Relaxed structures from a DFT study of interstitial H near the interface of Si3N4 on Si(111)

They can include metastable forms and reference structures, such as a clean host or a free molecule. Learned potentials proposed many of the starting structures, and made any amorphous part.

A periodic cell (H26N83Si172, net moment 1 μB), relaxed in r2SCAN:
281
Lattice="11.5491 0 0 0 13.3358 0 -0.9832 0.6514 26.3475" pbc="T T T"
Si 7.442 6.526 0.434
Si 1.617 3.399 0.492
Si 11.147 6.692 0.46
Si 3.625 6.938 0.558
Si 11.228 0.321 0.733
Si 5.282 3.613 0.703
Si 1.792 10.193 0.655
Si 5.692 10.218 0.714
Si 3.497 0.198 0.775
Si 9.328 10.252 0.922
Si 9.347 3.395 0.997
Si 7.497 0.192 1.147
Si 1.651 5.702 1.169
Si 11.322 9.009 1.256
Si 7.485 8.87 1.382
Si 5.466 5.786 1.499
Si 3.691 9.111 1.453
Si 1.578 12.405 1.495
Si 5.471 12.416 1.547
Si 3.49 2.396 1.575
Si 7.263 2.485 1.603
Si 9.329 5.676 1.586
Si 11.329 2.424 1.717
Si 9.44 12.432 1.805
Si 1.681 5.709 3.654
Si 11.332 9.024 3.713
Si 5.559 5.777 3.85
Si 7.463 8.998 3.786
Si 3.648 9.067 3.811
Si 3.564 2.396 3.921
Si 7.394 2.43 3.94
Si 9.37 5.724 3.923
Si 1.634 12.404 3.867
Si 5.491 12.42 3.888
Si 11.307 2.39 4.025
Si 9.433 12.402 4.084
Si 3.617 4.653 4.548
Si 1.702 7.918 4.529
Si 11.336 4.637 4.645
Si 9.408 7.958 4.62
Si 3.577 11.283 4.611
Si 7.429 11.261 4.601
Si 1.669 1.268 4.746
Si 5.492 1.297 4.709
Si 7.437 4.634 4.705
Si 5.54 7.974 4.67
Si 11.334 11.214 4.687
Si 9.332 1.313 4.752
Si 3.939 4.823 6.863
Si 1.702 7.916 6.921
Si 7.464 4.619 7.048
Si 11.238 4.631 7.009
Si 9.383 7.932 6.984
Si 5.557 8.011 7.024
Si -0.252 11.237 7.026
Si 3.592 11.28 6.955
Si 7.427 11.304 6.973
Si 1.636 1.187 7.088
Si 5.503 1.289 7.055
Si 9.337 1.292 7.099
H 2.639 4.058 7.473
Si 1.692 10.144 7.716
Si 9.339 10.157 7.715
Si -0.221 6.836 7.764
Si 7.442 6.841 7.792
Si 3.65 6.901 7.804
Si 5.519 10.227 7.8
Si 3.607 13.468 7.808
Si 5.593 3.502 7.863
Si 9.354 3.504 7.874
Si 7.406 13.506 7.867
Si 11.249 13.465 7.85
Si 1.306 3.295 8
Si 1.686 10.172 10.039
Si 9.345 10.171 10.036
Si -0.238 6.814 10.109
Si 7.416 6.829 10.14
Si 3.622 13.454 10.138
Si 3.628 6.777 10.17
Si 5.496 10.189 10.163
Si -0.27 13.54 10.221
Si 1.593 3.485 10.31
Si 5.552 3.514 10.25
Si 9.332 3.475 10.252
Si 7.393 13.483 10.262
Si -0.256 9.073 10.714
Si 3.598 2.35 10.829
Si 3.556 9.02 10.834
Si 7.441 9.062 10.842
Si 9.351 5.734 10.876
Si 1.682 12.385 10.878
Si 9.36 12.356 10.889
Si 1.675 5.751 11.006
Si 5.55 5.723 11.11
Si 5.468 12.357 11.119
Si 7.429 2.346 11.169
Si -0.323 2.418 11.171
Si -0.278 9.077 13.002
Si 3.596 2.345 13.126
Si 3.476 9.043 13.148
Si 9.354 5.804 13.194
Si 7.395 9.076 13.16
Si 9.373 12.337 13.211
Si 1.665 12.447 13.213
Si 1.773 5.802 13.399
Si 7.459 2.304 13.647
Si -0.319 2.562 13.587
Si 5.592 5.729 13.556
Si 5.397 12.315 13.558
Si 9.363 8.046 13.877
Si -0.204 11.248 13.889
Si 1.653 1.36 14.032
Si 5.431 8.085 14.002
Si 7.443 11.24 14.03
Si 3.638 4.474 14.084
Si 1.528 8.06 14.075
Si -0.256 5.033 14.208
Si 3.384 11.12 14.173
Si 9.525 1.057 14.303
Si 5.308 1.209 14.337
Si 7.634 4.655 14.343
H 7.62 11.031 15.501
N 9.68 8.223 15.594
N 5.381 8.687 15.627
N 0.147 11.218 15.628
N 1.948 1.446 15.74
N 3.524 3.874 15.689
H 7.096 2.143 15.791
N -0.543 5.872 15.824
N 1.038 8.428 15.799
N 3 10.453 15.815
N 9.845 13.576 15.858
N 8.092 4.81 16.04
H 9.364 9.114 15.969
N 4.772 1.229 16.07
H 6.131 8.338 16.221
Si 3.334 2.238 16.314
Si -0.423 7.616 16.315
Si 1.33 10.105 16.324
H 1.53 0.768 16.384
Si 9.72 5.006 16.642
Si 4.301 9.57 16.627
H -0.3 3.171 16.661
Si -0.583 12.394 16.66
N 7.153 2.247 16.804
N 10.275 3.383 16.844
Si 8.765 13.353 17.197
Si 7.102 3.939 17.261
Si 4.022 4.394 17.274
N 7.044 13.009 17.262
Si 5.942 1.149 17.372
N 5.628 4.618 17.503
H 3.225 7.629 17.511
H 8.191 7.851 17.538
H 3.519 12.431 17.573
H 1.99 5.431 17.668
N 5.221 10.57 17.672
N 9.673 11.901 17.665
N 0.65 13.055 17.731
N 3.658 8.506 17.794
N 3.252 2.872 17.892
N 2.931 5.529 18.034
N 10.844 8.155 18.048
N 0.998 10.4 18.025
Si 6.615 11.501 18.032
H 0.31 0.557 18.2
N 9.586 5.801 18.167
Si 9.645 2.71 18.279
N 9.387 1.037 18.429
Si 9.282 7.426 18.405
N 7.853 10.358 18.529
N 3.223 12.162 18.507
N 8.171 3.606 18.64
Si 1.558 11.938 18.711
H 10.111 5.375 18.922
N 5.134 1.432 19.014
Si 0.092 9.337 19.041
H 0.163 3.505 19.146
Si 9.248 11.21 19.138
Si 4.456 11.155 19.173
Si 4.441 8.375 19.3
N -0.592 2.89 19.422
N 6.134 8.113 19.367
H 7.339 1.066 19.543
Si 3.76 2.55 19.452
N 5.89 12.066 19.478
Si 3.077 5.572 19.744
Si 7.348 9.253 19.68
Si 8.7 0.664 19.942
H 1.646 1.694 19.921
N 8.482 7.775 19.998
N 10.349 10.154 20.008
N 3.715 7.117 20.148
Si 7.793 4.177 20.171
Si 5.588 13.583 20.169
N 4.063 4.154 20.271
N 6.606 5.413 20.284
N 4.133 9.813 20.262
N 8.6 12.326 20.312
N 1.188 8.998 20.356
N 1.511 11.968 20.445
N 2.44 1.969 20.493
N 1.524 6.106 20.529
Si 6.833 7.011 20.467
Si 2.207 7.684 20.828
H 9.087 7.877 20.821
N 9.288 4.519 20.931
Si 10.383 3.156 20.996
N 9.179 1.813 21.153
N 6.777 3.237 21.231
Si 5.507 4.409 21.219
N 7.206 9.936 21.217
N 4.377 12.959 21.267
Si 1.367 10.488 21.372
N 6.576 0.653 21.567
Si 2.774 12.511 21.622
Si 7.747 11.55 21.714
N 0.34 3.911 21.783
Si 10.218 10.105 21.785
Si 0.668 5.572 21.901
Si 7.617 1.96 21.97
Si 3.776 9.647 22.033
N 6.533 7.356 22.139
Si 2.074 1.955 22.207
N 2.748 10.933 22.338
N 2.738 8.255 22.372
Si 9.433 5.039 22.519
N -0.836 6.21 22.517
Si 6.609 8.976 22.549
N 0.154 10.44 22.518
N 9.126 11.172 22.603
Si 5.495 13.14 22.573
N 9.613 8.7 22.758
N 2.427 13.672 22.774
N 5.187 4.991 22.864
N 6.537 11.894 23.009
H 2.612 5.487 23.099
N 5.085 9.551 23.068
N 0.6 1.918 23.191
N 3.335 2.694 23.243
N 8.058 5.507 23.313
N 1.691 5.886 23.282
N 9.957 3.622 23.409
Si 6.46 6.114 23.382
Si 0.105 3.526 23.489
Si 10.491 7.479 23.647
N 7.819 1.908 23.666
Si 1.982 7.548 23.771
Si 8.912 9.926 23.794
Si 3.303 1.077 24.029
Si 4.393 3.857 23.997
N 4.968 13.914 24.013
N 0.433 8.213 24.132
N 7.294 9.536 24.085
Si 5.95 10.658 24.073
Si 0.204 9.952 24.177
Si 6.363 1.535 24.559
Si 9.127 2.675 24.586
Si 0.59 1.71 24.9
N 5.61 2.996 24.866
N 10.184 10.176 24.905
Si 8.359 5.706 24.995
H 3.92 7.971 24.955
H 2.048 11.192 24.968
N 6.739 6.459 25.141
N 9.688 6.878 25.123
N 0.641 3.491 25.163
H 6.295 3.672 25.202
N 2.973 7.67 25.163
H 4.952 12.264 25.216
H 3.33 5.547 25.317
N 1.146 10.841 25.265
H 10.145 11.108 25.301
N 2.168 0.997 25.385
N 10.353 1.473 25.352
N 3.865 4.689 25.387
N 5.06 11.26 25.375
N 8.541 4.042 25.595
H 7.676 13.333 25.599
H 8.153 11.297 25.833
N 7.075 0.77 25.861

A periodic cell (H26N83Si172, net moment 1 μB), relaxed in r2SCAN:
281
Lattice="11.5491 0 0 0 13.3358 0 -0.9832 0.6514 26.3475" pbc="T T T"
Si 1.609 3.387 0.493
Si 7.427 6.506 0.451
Si 11.14 6.682 0.465
Si 3.613 6.92 0.564
Si 11.22 0.308 0.73
Si 5.272 3.599 0.704
Si 1.786 10.181 0.654
Si 5.68 10.195 0.699
Si 3.488 0.183 0.771
Si 9.317 10.235 0.92
Si 9.341 3.385 1.001
Si 7.486 0.179 1.146
Si 1.64 5.686 1.178
Si 11.315 9 1.256
Si 7.472 8.851 1.38
Si 5.442 5.761 1.525
Si 3.68 9.092 1.452
Si 1.57 12.393 1.491
Si 5.46 12.388 1.522
Si 3.481 2.382 1.573
Si 7.255 2.474 1.609
Si 9.321 5.665 1.593
Si 11.321 2.408 1.717
Si 9.43 12.416 1.8
Si 1.671 5.687 3.664
Si 11.324 9.013 3.712
Si 3.632 9.046 3.81
Si 7.452 8.975 3.785
Si 3.547 2.39 3.917
Si 9.355 5.714 3.931
Si 5.514 5.754 3.887
Si 1.627 12.391 3.861
Si 5.485 12.374 3.852
Si 7.388 2.419 3.951
Si 11.303 2.379 4.025
Si 9.425 12.385 4.079
Si 1.687 7.901 4.532
Si 5.48 1.247 4.634
Si 3.574 4.622 4.631
Si 9.403 7.951 4.62
Si 7.425 11.236 4.594
Si 3.565 11.261 4.605
Si 1.666 1.251 4.743
Si 9.329 1.298 4.746
Si 7.415 4.63 4.711
Si 11.318 4.625 4.654
Si 5.525 7.96 4.677
Si 11.332 11.207 4.684
Si 5.484 0.885 6.92
Si 1.667 7.909 6.924
Si 3.563 11.214 6.949
Si -0.249 4.596 7.02
Si 3.556 4.666 7.018
Si 7.509 4.696 7.049
Si 5.52 7.959 7.029
Si 9.41 7.962 6.984
Si 7.43 11.235 6.968
Si -0.232 11.293 7.022
Si 1.676 1.277 7.084
Si 9.325 1.287 7.092
H 5.504 2.379 7.527
Si 1.658 10.121 7.715
Si 9.38 10.176 7.713
Si -0.267 0.194 7.84
Si -0.234 6.808 7.76
Si 3.587 6.853 7.809
Si 7.466 6.896 7.8
Si 5.497 10.181 7.799
Si 3.539 13.378 7.809
Si 1.668 3.509 7.856
Si 9.364 3.496 7.872
Si 7.444 13.419 7.872
Si 5.556 3.942 8.01
Si 1.69 10.187 10.038
Si 9.357 10.189 10.034
Si -0.229 6.824 10.107
Si 7.423 6.843 10.15
Si 3.64 13.467 10.137
Si 1.651 3.53 10.23
Si 9.353 3.488 10.246
Si 3.627 6.801 10.179
Si 5.499 10.189 10.163
Si -0.254 13.562 10.211
Si 5.574 3.573 10.327
Si 7.394 13.491 10.266
Si -0.249 9.084 10.716
Si 3.618 2.371 10.822
Si 3.557 9.037 10.842
Si 7.454 9.078 10.843
Si 9.361 5.748 10.877
Si 1.693 12.403 10.874
Si 9.374 12.377 10.883
Si 1.686 5.766 11.014
Si -0.273 2.45 11.12
Si 5.476 12.36 11.119
Si 7.455 2.359 11.168
Si 5.55 5.774 11.16
Si -0.271 9.086 13.002
Si 3.613 2.36 13.122
Si 9.361 5.814 13.195
Si 3.482 9.055 13.155
Si 7.406 9.092 13.16
Si 9.386 12.353 13.205
Si 1.675 12.457 13.21
Si 1.78 5.812 13.402
Si 7.476 2.316 13.647
Si -0.292 2.58 13.555
Si 5.599 5.761 13.595
Si 5.407 12.323 13.559
Si 9.371 8.056 13.877
Si -0.195 11.259 13.886
Si 1.669 1.371 14.021
Si 5.442 8.109 14.015
Si 7.458 11.255 14.027
Si 3.647 4.488 14.089
Si 1.534 8.069 14.077
Si -0.247 5.041 14.205
Si 3.391 11.132 14.176
Si 9.542 1.074 14.295
Si 5.319 1.219 14.335
Si 7.64 4.67 14.349
H 7.65 11.052 15.496
N 9.685 8.23 15.595
N 5.402 8.734 15.629
N 0.151 11.227 15.626
N 1.952 1.45 15.732
N 3.526 3.877 15.689
H 7.096 2.149 15.79
N -0.537 5.876 15.823
N 1.042 8.437 15.801
N 3.001 10.467 15.819
N 9.853 13.589 15.855
N 8.099 4.816 16.045
H 9.371 9.12 15.972
N 4.777 1.235 16.067
H 6.162 8.403 16.22
Si 3.337 2.24 16.311
Si -0.419 7.621 16.315
Si 1.332 10.114 16.324
H 1.539 0.766 16.37
Si 9.729 5.009 16.642
Si 4.303 9.587 16.632
H -0.295 3.169 16.662
Si -0.579 12.402 16.658
N 7.158 2.251 16.802
N 10.28 3.384 16.843
Si 8.768 13.361 17.192
Si 7.106 3.943 17.262
Si 4.024 4.394 17.275
N 7.046 13.013 17.263
Si 5.946 1.153 17.371
N 5.63 4.618 17.503
H 3.225 7.638 17.503
H 8.195 7.843 17.536
H 3.522 12.437 17.581
H 1.991 5.429 17.667
N 5.221 10.58 17.681
N 9.675 11.908 17.66
N 0.655 13.06 17.731
N 3.661 8.512 17.79
N 3.252 2.872 17.891
N 2.931 5.529 18.034
N 10.847 8.157 18.048
N 0.999 10.406 18.025
Si 6.617 11.507 18.037
H 0.32 0.566 18.196
N 9.597 5.8 18.169
Si 9.646 2.714 18.278
N 9.388 1.041 18.429
Si 9.287 7.425 18.405
N 7.855 10.36 18.526
N 3.225 12.168 18.515
N 8.173 3.608 18.64
Si 1.559 11.942 18.713
H 10.132 5.378 18.921
N 5.135 1.435 19.013
Si 0.093 9.34 19.04
H 0.166 3.505 19.149
Si 9.251 11.213 19.134
Si 4.459 11.162 19.181
Si 4.44 8.377 19.298
N -0.594 2.895 19.423
N 6.133 8.114 19.365
H 7.339 1.069 19.545
Si 3.759 2.551 19.451
N 5.896 12.07 19.485
Si 3.076 5.573 19.744
Si 7.35 9.252 19.675
Si 8.701 0.666 19.941
H 1.648 1.685 19.92
N 8.483 7.774 19.995
N 10.35 10.157 20.006
N 3.712 7.12 20.146
Si 7.792 4.178 20.172
Si 5.589 13.588 20.17
N 4.061 4.155 20.271
N 6.604 5.412 20.281
N 4.133 9.814 20.263
N 8.602 12.327 20.309
N 1.189 9 20.355
N 1.508 11.969 20.446
N 2.44 1.97 20.492
N 1.522 6.105 20.531
Si 6.832 7.011 20.465
Si 2.205 7.684 20.829
H 9.086 7.877 20.82
N 9.285 4.52 20.935
Si 10.38 3.157 20.996
N 9.178 1.814 21.154
N 6.776 3.238 21.232
Si 5.505 4.409 21.219
N 7.208 9.934 21.213
N 4.375 12.959 21.265
Si 1.366 10.489 21.373
N 6.573 0.656 21.57
Si 2.773 12.51 21.622
Si 7.746 11.549 21.71
N 0.337 3.91 21.785
Si 10.217 10.104 21.784
Si 0.664 5.571 21.903
Si 7.616 1.961 21.971
Si 3.774 9.644 22.032
N 6.534 7.352 22.138
Si 2.071 1.954 22.206
N 2.748 10.932 22.338
N 2.735 8.253 22.375
Si 9.428 5.038 22.524
N -0.84 6.207 22.52
Si 6.61 8.972 22.543
N 0.153 10.438 22.519
N 9.125 11.171 22.601
Si 5.493 13.138 22.572
N 9.613 8.699 22.757
N 2.424 13.671 22.772
N 5.183 4.989 22.865
N 6.536 11.891 23.004
H 2.607 5.482 23.103
N 5.085 9.544 23.061
N 0.596 1.916 23.188
N 3.332 2.692 23.243
N 8.053 5.505 23.319
N 1.687 5.882 23.285
N 9.953 3.621 23.413
Si 6.455 6.112 23.385
Si 0.101 3.523 23.49
Si 10.486 7.477 23.65
N 7.815 1.906 23.667
Si 1.978 7.543 23.774
Si 8.91 9.925 23.792
Si 3.3 1.074 24.028
Si 4.389 3.854 23.998
N 4.965 13.909 24.013
N 0.43 8.209 24.134
N 7.293 9.531 24.08
Si 5.949 10.651 24.065
Si 0.201 9.948 24.177
Si 6.359 1.532 24.559
Si 9.123 2.672 24.588
Si 0.585 1.704 24.897
N 5.605 2.992 24.868
N 10.181 10.174 24.904
Si 8.351 5.702 25.001
H 3.915 7.965 24.966
H 2.046 11.185 24.971
N 9.681 6.874 25.127
N 0.636 3.484 25.163
H 6.289 3.668 25.206
N 6.727 6.45 25.15
N 2.968 7.657 25.17
H 4.943 12.249 25.212
H 3.33 5.544 25.321
N 1.143 10.834 25.266
H 10.142 11.105 25.302
N 2.163 0.992 25.382
N 10.348 1.466 25.35
N 3.862 4.685 25.39
N 5.051 11.245 25.364
N 8.534 4.037 25.599
H 7.674 13.333 25.599
H 8.139 11.281 25.831
N 7.074 0.77 25.862

A periodic cell (H26N83Si172, charge -1), relaxed in r2SCAN:
281
Lattice="11.5491 0 0 0 13.3358 0 -0.9832 0.6514 26.3475" pbc="T T T"
Si 1.611 3.395 0.496
Si 7.425 6.516 0.453
Si 11.138 6.692 0.467
Si 3.613 6.931 0.568
Si 11.222 0.318 0.738
Si 5.273 3.608 0.706
Si 1.783 10.191 0.658
Si 5.683 10.215 0.715
Si 3.491 0.193 0.775
Si 9.317 10.253 0.915
Si 9.342 3.393 1.002
Si 7.489 0.192 1.151
Si 1.638 5.697 1.18
Si 11.308 9.012 1.261
Si 7.476 8.866 1.381
Si 5.441 5.77 1.53
Si 3.682 9.107 1.457
Si 1.572 12.403 1.5
Si 3.484 2.389 1.575
Si 7.257 2.486 1.612
Si 9.319 5.674 1.594
Si 5.465 12.413 1.552
Si 11.323 2.42 1.724
Si 9.431 12.429 1.811
Si 1.67 5.701 3.664
Si 11.312 9.03 3.71
Si 7.451 8.994 3.784
Si 3.634 9.065 3.816
Si 3.555 2.404 3.917
Si 9.35 5.723 3.933
Si 5.505 5.757 3.892
Si 1.63 12.407 3.873
Si 5.484 12.422 3.895
Si 7.383 2.432 3.951
Si 11.306 2.394 4.033
Si 9.424 12.402 4.091
Si 1.677 7.922 4.518
Si 3.559 4.63 4.644
Si 9.393 7.959 4.626
Si 3.571 11.281 4.62
Si 7.419 11.258 4.61
Si 5.48 1.3 4.72
Si 7.413 4.639 4.72
Si 11.316 4.643 4.658
Si 5.53 7.969 4.668
Si 11.33 11.22 4.694
Si 1.671 1.269 4.755
Si 9.328 1.318 4.757
Si 1.677 7.943 6.902
Si -0.253 4.617 7.027
Si 3.588 4.628 7.035
Si 9.372 7.943 6.994
Si 5.518 7.985 7.014
Si -0.234 11.28 7.034
Si 3.591 11.286 6.965
Si 7.411 11.29 6.988
Si 1.678 1.289 7.101
Si 5.514 1.308 7.071
Si 9.337 1.297 7.107
Si 7.437 4.623 7.065
Si 3.588 6.863 7.732
Si 1.687 10.156 7.731
Si 9.351 10.18 7.717
Si -0.232 6.837 7.763
Si 7.422 6.849 7.805
Si 5.498 10.199 7.814
Si -0.264 13.522 7.846
Si 3.611 13.481 7.809
Si 1.661 3.53 7.863
Si 5.522 3.531 7.877
Si 9.358 3.512 7.875
Si 7.406 13.501 7.876
H 3.671 4.913 9.493
Si 9.355 10.17 10.04
Si 3.633 6.472 10.059
Si -0.234 6.817 10.118
Si 1.738 10.137 10.057
Si 3.633 13.459 10.145
Si 1.643 3.517 10.24
Si 7.423 6.829 10.162
Si 5.462 10.153 10.181
Si -0.252 13.533 10.217
Si 5.571 3.517 10.264
Si 9.344 3.468 10.254
Si 7.405 13.477 10.271
Si -0.239 9.079 10.708
Si 3.612 2.361 10.831
Si 3.571 8.864 10.785
Si 7.442 9.067 10.835
Si 9.361 5.733 10.871
Si 1.697 12.364 10.867
Si 9.374 12.354 10.879
Si 1.64 5.74 11.044
Si -0.277 2.42 11.112
Si 5.476 12.34 11.107
Si 7.443 2.341 11.169
Si 5.595 5.71 11.162
Si -0.268 9.073 12.998
Si 3.609 2.344 13.125
Si 3.484 9.031 13.105
Si 9.361 5.8 13.194
Si 7.401 9.073 13.153
Si 9.384 12.335 13.202
Si 1.678 12.441 13.204
Si 1.775 5.801 13.415
Si -0.296 2.557 13.546
Si 5.402 12.307 13.548
Si 7.477 2.299 13.643
Si 5.614 5.734 13.585
Si 9.37 8.045 13.87
Si -0.194 11.246 13.881
Si 1.668 1.356 14.022
Si 5.433 8.09 13.999
Si 7.453 11.238 14.021
Si 3.651 4.475 14.086
Si 1.543 8.059 14.072
Si -0.248 5.028 14.21
Si 3.391 11.1 14.155
Si 9.538 1.059 14.287
Si 5.317 1.203 14.333
Si 7.641 4.654 14.353
H 7.64 11.037 15.493
N 9.682 8.223 15.593
N 5.395 8.715 15.619
N 0.149 11.217 15.627
N 1.948 1.446 15.736
N 3.532 3.87 15.693
H 7.104 2.143 15.793
N -0.543 5.87 15.832
N 1.042 8.428 15.802
N 3.001 10.453 15.812
N 9.854 13.582 15.856
H 9.377 9.121 15.961
N 4.774 1.223 16.071
N 8.098 4.807 16.054
H 6.166 8.396 16.202
Si 3.337 2.234 16.31
Si -0.421 7.615 16.309
Si 1.332 10.104 16.319
H 1.536 0.763 16.376
Si 9.725 5.006 16.648
Si 4.303 9.575 16.62
H -0.3 3.158 16.653
Si -0.581 12.395 16.653
N 7.157 2.244 16.807
N 10.282 3.383 16.856
Si 8.77 13.358 17.191
Si 7.106 3.935 17.267
Si 4.026 4.386 17.276
N 7.048 13.009 17.266
Si 5.944 1.148 17.368
N 5.63 4.606 17.523
H 3.226 7.632 17.503
H 8.19 7.843 17.538
H 3.518 12.429 17.575
H 1.994 5.428 17.665
N 5.222 10.57 17.675
N 9.675 11.903 17.662
N 0.651 13.052 17.731
N 3.663 8.505 17.789
N 3.25 2.865 17.893
N 2.933 5.521 18.037
N 10.844 8.154 18.049
N 1.001 10.398 18.025
Si 6.616 11.501 18.032
H 0.317 0.558 18.195
N 9.588 5.797 18.177
Si 9.649 2.709 18.284
N 9.39 1.036 18.431
Si 9.284 7.424 18.404
N 7.854 10.357 18.53
N 3.224 12.161 18.509
N 8.174 3.6 18.647
Si 1.558 11.936 18.708
H 10.132 5.381 18.925
N 5.135 1.431 19.016
Si 0.092 9.336 19.038
Si 9.249 11.211 19.134
H 0.165 3.5 19.157
Si 4.457 11.154 19.172
Si 4.44 8.373 19.296
N -0.592 2.887 19.434
N 6.133 8.111 19.37
H 7.338 1.067 19.545
Si 3.759 2.546 19.451
N 5.891 12.064 19.481
Si 3.076 5.569 19.745
Si 7.348 9.251 19.679
Si 8.699 0.663 19.94
H 1.641 1.702 19.919
N 8.482 7.775 19.999
N 10.349 10.156 20.007
N 3.711 7.117 20.147
Si 7.793 4.176 20.175
Si 5.588 13.581 20.168
N 4.061 4.152 20.275
N 6.607 5.412 20.289
N 4.131 9.81 20.262
N 8.599 12.325 20.31
N 1.186 8.997 20.357
N 1.509 11.967 20.444
N 2.438 1.968 20.494
N 1.522 6.104 20.534
Si 6.833 7.011 20.47
Si 2.205 7.683 20.829
H 9.086 7.879 20.822
N 9.285 4.518 20.94
Si 10.379 3.154 21.005
N 9.176 1.81 21.157
N 6.774 3.236 21.235
Si 5.505 4.408 21.221
N 7.203 9.935 21.216
N 4.374 12.958 21.266
Si 1.365 10.488 21.371
N 6.574 0.651 21.569
Si 2.772 12.51 21.619
Si 7.743 11.55 21.711
N 0.34 3.91 21.79
Si 10.215 10.105 21.784
Si 0.665 5.572 21.907
Si 7.614 1.958 21.972
Si 3.773 9.645 22.032
N 6.53 7.355 22.142
Si 2.069 1.954 22.207
N 2.746 10.932 22.337
N 2.737 8.254 22.375
Si 9.427 5.038 22.527
N -0.84 6.208 22.524
Si 6.606 8.975 22.548
N 0.152 10.441 22.518
N 9.122 11.172 22.6
Si 5.492 13.139 22.573
N 9.611 8.7 22.756
N 2.423 13.671 22.771
N 5.182 4.991 22.865
N 6.534 11.892 23.008
H 2.608 5.486 23.108
N 5.082 9.55 23.067
N 0.594 1.914 23.192
N 3.33 2.693 23.244
N 8.053 5.508 23.321
N 1.688 5.887 23.288
N 9.952 3.618 23.411
Si 6.454 6.114 23.388
Si 0.101 3.521 23.494
N 7.815 1.905 23.669
Si 10.485 7.48 23.651
Si 1.979 7.548 23.776
Si 8.908 9.927 23.792
Si 3.297 1.075 24.029
Si 4.387 3.856 23.998
N 4.964 13.912 24.011
N 0.43 8.213 24.131
N 7.291 9.535 24.083
Si 5.946 10.657 24.073
Si 0.2 9.953 24.177
Si 6.358 1.533 24.561
Si 9.122 2.673 24.591
Si 0.585 1.705 24.902
N 5.603 2.993 24.864
N 10.18 10.175 24.901
Si 8.35 5.707 25.005
H 3.915 7.972 24.967
H 2.045 11.188 24.975
N 6.726 6.455 25.149
N 9.679 6.88 25.126
N 0.637 3.486 25.164
H 6.283 3.669 25.211
N 2.968 7.667 25.17
H 4.948 12.262 25.218
H 3.337 5.554 25.32
N 1.139 10.841 25.266
H 10.139 11.101 25.309
N 2.163 0.991 25.383
N 10.347 1.469 25.353
N 3.865 4.691 25.389
N 5.052 11.258 25.374
N 8.536 4.04 25.597
H 7.669 13.334 25.605
H 8.146 11.305 25.826
N 7.068 0.77 25.863
